Simulation summary

Calculations on MgHfZrPd [P4mm, No. 99] with PET-OMat-S (machine-learned potential) yield an average volume per atom of 20.2 Å3/atom.

Calculations on ZrSnNi$_{4}$ [F-43m, No. 216] (at a pressure of 2.5 GPa) with GGA-PBEsol (remark: without LO-TO splitting) yield a highest-frequency Γ mode without LO–TO splitting of 366 cm^-1.